Calculated properties

At the HSE06 level, an O atom (bonded to 2 Si at 1.62 to 1.63 Å with an angle of 129°; 3.4 Å from the defect's centre; 2.0 Å into the amorphous SiO2 from the interface) at a Si dangling bond (backed by three Si) with added F (charge 0; 0.6 Å into the Si from the interface) in a stack of model of the nitrided Si(001)–SiO$_{2}$ interface (remark: one small model of the interface) shows a ground-state intrinsic atomic orbital charge q$_{IAO}$ of O of -0.91 e. At the HSE06 on r2SCAN geometries level, an O atom (of a hydroxyl; neighbours Ga at 1.95 Å (which has 5 O), In at 2.37 Å (4 O), In at 2.39 Å (6 O); H at 0.983 Å; 0.98 Å from the defect) at interstitial H (charge -1; as a hydroxyl; nearest metals Ga at 2.5 Å, In at 2.7 Å, Ga at 2.8 Å, In at 3.1 Å and Ga at 3.3 Å) in amorphous In-Ga oxide (In:Ga = 1:1) (remark: such values missed their lab check; a learned potential made the glass; it may ionize in a larger cell; metals trap two of the electrons, and in HSE06 such forms are almost never as stable as charge +1; includes a lasting rearrangement of the glass) shows a ¹⁷O NMR quadrupolar coupling parameter C_Q of -5.06 MHz and an EFG asymmetry parameter η of 0.57. At the rev-vdW-DF2//r2SCAN+rVV10 level, BMe3 adsorbed on α-quartz SiO2(0001) with 9.7 geminal silanols per nm² (molecularly adsorbed at 0.70 per nm²) (remark: the same calculation in r2SCAN+rVV10 missed its lab check) shows an energy of adsorption, negative when adsorption is favorable of -0.32 eV. According to harmonic transition-state theory on rev-vdW-DF2, the reaction (Cp)* → cyclo[CCHCHCHCH]* + H* on Si-terminated TiSi(210) (axes b < c < a) (remark: this method missed its lab check on barriers) has a lg(k$_{fwd}$/s⁻¹) at 200 °C of -0.4, a lg(k$_{fwd}$/s⁻¹) at 300 °C of 1.9, a lg(k$_{fwd}$/s⁻¹) at 400 °C of 3.5 and a log10 of the reverse rate coefficient in s⁻¹ per surface site at 300 °C, for unit coverages of the reacting species of 1.1. According to PBE0-D3(BJ)/SMD//B3LYP-D4 with no outer waters, the aqueous conversion of [In(C2H8N2)2(H2O)2]³⁺ (octahedral, singlet, ligand bound by 4 amine N) to [In(C2H8N2)(C2H9N2)(OH)(H2O)2]³⁺ (octahedral, singlet, ligand bound by 3 amine N, protonated at amine N) (balanced by liquid water; ligand, in any protonation state: ethylenediamine) (remark: not checked against measurements) has a ΔG⦵ at 25 °C of 16.3 kJ mol⁻¹. At the PBEsol on HSE06 geometries level, the $\mathrm{H_{i}}$-$\mathrm{V_{N}}$ associate in GaN (gallium(III) nitride) (charge +1, spin 1/2, about Cs symmetry, nucleus: N with 4 Ga at 1.92 to 1.95 Å, 1.92 Å from the atom with the most spin, mean of 4 alike) (remark: this charge is never the stable one) shows a ¹⁴N Fermi contact hyperfine constant of 19.0 MHz, a ¹⁴N dipolar HFCC A$_{dip}$ (A∥ = A$_{iso}$ + 2A_dip) of 2.47 MHz, a ¹⁴N NQCC of 0.35 MHz and an atomic spin population (Voronoi partitioning) of 0.055 electrons. At the r2SCAN level, N on O's site in amorphous Ga-Zn oxide (Ga:Zn = 2:1) (at an O site originally bonded to Ga at 1.85 Å, Ga at 1.90 Å, Ga at 1.90 Å, Fermi level at the conduction band minimum, against ½N2 and ½O2) (remark: a learned potential made the glass; not checked against measurements, and a related check on crystals missed; a single hole may be bound too weakly; one site in one model) shows a formation energy of the defect in the 0 charge state of 4.32 eV. According to HSE06 + transition-state theory with a kT/h prefactor, regular Si-Si bond near the Si$_{4}$O$_{5}$N$_{2}$/Si(001) interface (1.0 Å into the Si from interface 1, total charge +1, reaction: among the atoms of Si-H-Si, a step that breaks Si-H and Si-H and forms Si-Si and O-H) (remark: one path at one site in one model; a more direct path may be much lower; not checked against measurements) has a lg(k$_{f}$/s⁻¹), ZPE-corrected, at 125 °C of -11.3 and a lg(k$_{f}$/s⁻¹), ZPE-corrected, at 400 °C of -1.2. At the r2SCAN+rVV10//rev-vdW-DF2 level, the surface step CH$_{2}$C(C)CCH(ads) → CH$_{2}$CC(ads) + CHC(ads) on CsCl-structured RuSi(110) with mixed Ru/Si termination (remark: the same calculation in rev-vdW-DF2 missed its lab check) shows a forward barrier E$_{a}$,fwd, referenced to the adsorbed reactant of 1.31 eV. According to LAK on r2SCAN geometries, the O atom (of those within 4 Å) whose 1s level changes most at an O vacancy (charge +2) in amorphous In-Zn-O with In:Zn = 1:3 (remark: such values missed their lab check; a learned potential made the glass; some sites include a lasting rearrangement of the glass) has a size of the quadrupole coupling C_Q of ¹⁷O (mean over the 3 sites where it's bonded to 4 Zn) of 3.19 MHz. According to r2SCAN, an O atom (bonded to 2 Ga and 1 Zn at 1.88 to 1.98 Å) in amorphous multicomponent oxide with In, Ga and Zn cations in a mole ratio of 1:3:2 (non-defective cell, melt-quench realization 3) (remark: such values missed their lab check; a learned potential made the glass) has a ¹⁷O NMR quadrupolar coupling parameter C_Q of 3.82 MHz and an EFG asymmetry parameter η of 0.37. At the r2SCAN+rVV10 level, ZrCp(NMe2)3 adsorbed on 4H-SiC(0001), with one H on each top Si atom (molecularly adsorbed at 1.02 per nm²) shows a deformation energy of the substrate of 0.00 eV, an E(adsorbate in adsorbed geometry) − E(relaxed free adsorbate) of 0.02 eV, an interaction energy of adsorbate and substrate frozen in their adsorbed geometries of -0.57 eV and a ΔE$_{c}$,nl on adsorption (nonlocal dispersion term) of -0.55 eV. According to transition-state theory with Eckart tunneling on ωB97M-V//ωB97X-D3(BJ), the gas-phase addition CrO2Cl2 + H2 → Cr(OH)2Cl2 (remark: not checked against measurements; needs a change of spin, so may be far slower; may be far slower at low pressure; a path in another spin may be far faster) has a decadic logarithm of the infinite-pressure rate coefficient in cm³ s⁻¹ molecule⁻¹ for the singlet route at 100 °C of -29.7, a decadic logarithm of the infinite-pressure rate coefficient in cm³ s⁻¹ molecule⁻¹ for the singlet route at 200 °C of -26.4, a decadic logarithm of the infinite-pressure rate coefficient in cm³ s⁻¹ molecule⁻¹ for the singlet route at 300 °C of -24.1 and a decadic logarithm of the infinite-pressure rate coefficient in cm³ s⁻¹ molecule⁻¹ for the singlet route at 400 °C of -22.4. At the RPBE//r2SCAN+rVV10 level, H2O adsorbed on a full inhibitor layer of hexafluoroacetylacetone (enol) (bound by Hhfac → C5HO2F6* + ½ H2; 2.0 per nm²) on bare tungsten(110) (surface cell area 1.48 nm²) (remark: r2SCAN+rVV10 missed its lab check on layers' densities and losses) shows a non-dissociative adsorption energy (negative if bound) of -0.42 eV. At the ωB97X-D3(BJ) level, the gas-phase reaction Hf(CH3)2Cp2 + cyclo[OSiH2OSiH2OSiH2] → Hf(OSiH2OSiH2OSiH2CH3)(CH3)Cp2 (second reactant: a molecular model of a siloxane ring of three Si; surface modeled: silica) shows a q(Hf) (Hirshfeld, product) of 0.58 e and a Hirshfeld charge of the reaction-site Si atom in the product of 0.41 e. At the LDA level, polar orthorhombic ZrO$_{2}$ (space group 29) with cation-site Zn at 3.12% and compensating O vacancies on 1.56% of the O sublattice (zero external stress, single Zr$_{31}$ZnO$_{63}$ SQS cell, lowest-lying free (unconstrained) switching path found, 32-f.u. cell) (remark: not checked against measurements) shows a ferroelectric switching energy barrier of 19.2 meV per formula unit. At the r2SCAN+rVV10 level, the reaction Si-H + HF → Si-F + H2 of one molecule with one Si-H bond in amorphous SiCN:H with a hydrogen content of 39 at.% (simulation cell Si$_{36}$N$_{22}$C$_{28}$H$_{54}$) (at one 1.5 Å bond picked for a low product, with the attacked Si bonded to 1 H, 2 N and 1 C, and the leaving H to 1 Si, at the transition state) (remark: the glass is a bond-switching model) shows an imaginary frequency (rest of the glass fixed) of 686 1/cm, a Si···H separation of the attacked centre and the leaving atom of 1.78 angstrom, an internuclear distance r between the attacked silicon and the fluorine of the attacking molecule of 2.16 angstrom, a distance of the transferred hydrogen atom from the molecule's fluorine atom of 1.25 angstrom and a r(H···H) between the transferring and leaving atoms of 0.91 angstrom. At the ωB97X-D3(BJ) level, the product complex of the vapor-phase ligand redistribution Zn(C$_{2}$H$_{5}$)$_{2}$ + AlI$_{3}$ → Zn(C$_{2}$H$_{5}$)I + Al(C$_{2}$H$_{5}$)I$_{2}$ (singlet state) shows a molar entropy at 298 K and 1 bar referenced to the isolated reactants of -169.7 J/(mol K), a Zn–I bond length for the shorter additional bond between the two reactants of 2.77 angstrom, a Zn-I Mayer bond index for the shorter of the additional bonds between the reactant fragments of 0.45, a d(Zn–I) of the longer extra bond linking the two reactants of 2.78 angstrom, a Mayer bond order of the longer additional Zn-I bond between the two reactants of 0.44 and a Σq_Hirshfeld (atoms of reactant 1) of -0.02 e. According to PBE0-D3(BJ)//ωB97X-D3(BJ), the reactant-side complex in the gas-phase protolytic ligand exchange TaF$_{5}$ + (CH$_{3}$)$_{3}$CNH$_{2}$ → Ta((CH$_{3}$)$_{3}$CNH)F$_{4}$ + HF (singlet state) (remark: not checked against measurements) has an enthalpy change from the free reactants at 298 K of -139.9 kJ mol⁻¹. According to r2SCAN + SOC + Boltzmann transport with a constant relaxation time, monoclinic Sn$_{2}$Cu$_{2}$Sr [#12] (structure optimized with r2SCAN, axes chosen so that a > c > b) (remark: the same calculation in r2SCAN missed its lab check on Hall coefficients for a constant mean free path) has a 295 K ordinary Hall coeff. (low field, avg. over directions, − for electrons, + for holes) of 1.36 ×10⁻¹⁰ m³/C. According to PBEsol ΔSCF on r2SCAN+rVV10 geometries, a Si atom (in ClH2Si; bonded to 2 H and Cl, and to O of the surface) of reacted SiH2Cl2 (split into ClH2Si (on O and Zn) and Cl (on Ga)) on bare a-InGaZnO$_{4}$ surface (surface coverage 0.86 nm⁻²) (remark: not checked against measurements; one small patch, and a learned potential made the glass; other products may be lower) has a Si 2p3/2 core-level shift relative to Si bonded to 2 H and 2 Cl in gas-phase SiH$_{2}$Cl$_{2}$ of -0.88 eV. According to RPBE//rev-vdW-DF2, the surface reaction CH$_{3}$CH(CH$_{3}$)CH$_{3}$_ads → CH$_{3}$C(CH$_{3}$)CH$_{3}$_ads + H_ads on single-crystal Ru(10$\bar{1}$5) (remark: the reactant is unbound in this method, so this means little) has a forward barrier E$_{a}$,fwd, referenced to the adsorbed reactant of 0.75 eV. According to HSE06 on r2SCAN geometries, a metal with a share of the trapped electrons at an O vacancy holding one H (charge -1; with two electrons trapped on metals) in amorphous multicomponent oxide with In, Ga and Zn cations in a mole ratio of 3:2:1 (remark: such values missed their lab check, which had only other elements; a learned potential made the glass; most sites may ionize in a larger cell; some sites include a lasting rearrangement of the glass; most sites are probably less stable than at charge +1) has a ¹¹⁵In C_Q magnitude (mean of 9 In sites) of 284 MHz, a smallest absolute ¹¹⁵In quadrupole coupling constant C_Q among 9 sites where the atom is In of 132 MHz, a maximum magnitude of the ¹¹⁵In quadrupolar coupling constant C_Q over 9 In sites of 449 MHz and a 1σ width of the distribution of indium-115 quadrupolar coupling (C_Q) magnitudes over 9 In sites of 106 MHz. At the ωB97M-V//ωB97X-D3(BJ) level, gaseous HfCpBr2 (name: dibromo(cyclopentadienyl)hafnium) (remark: not checked against measurements) shows an IE_v of 6.77 eV, an adiabatic IP of 6.69 eV and an EA_vert of 0.68 eV.